Simulation summary

| Compound | Space group | Case | Functional | Result |
|---|---|---|---|---|
| ZrMo5N6 | C2/m | +2% biaxial strain in the (010) plane | GGA-PBEsol | cell volume per atom 10.4 Å³ per atom |
| YGaSn | P-62m | - | LDA | density of electronic states g(E) within roughly 0.2 eV on either side of the Fermi level 0.361 states/eV per atom |
| MoS₂ | - | 2D slab, uniaxial strain of -0.8% in the sheet plane, transverse to the shortest primitive vector | LDA | E_strain 0.789 meV atom⁻¹; σ2D (uniaxial, tensile positive) -1.120 N/m |
| Sr₂ScTaO₆ | No. 123 | - | GGA-PBE | unit-cell parameter a 4.060 angstrom; lattice constant c 8.212 angstrom; D_calc 6.100 g/cc; mean nearest-neighbour (NN) spacing 2.143 angstrom; shortest bond length from Sr to its first coordination sphere 2.717 angstrom; longest Sr bond length in the first coordination shell 3.067 angstrom |